Simulation summary

With HSE06, we obtain for substitutional Zn on an Hf site near the amorphous HfO2/amorphous InGaZn4O7 interface (a-HfO2 side, 1.0 Å from interface 1, site with 5 O nearest neighbors) (remark: one site in one model; a metastable level; this method missed its lab check; includes rebonding) a Franck–Condon (vertical) transition level from charge -1 to -2, above Ev of a-InGaZn4O7 of 3.28 eV, a relaxation energy after the vertical transition from charge -1 to -2 of 1.83 eV, a Franck–Condon (vertical) transition level from charge -2 to -1, above Ev of a-InGaZn4O7 of 0.27 eV, a relaxation energy after the vertical transition from charge -2 to -1 of 1.18 eV and a ΔQ (-1/-2) of 9.6 amu^½ Å.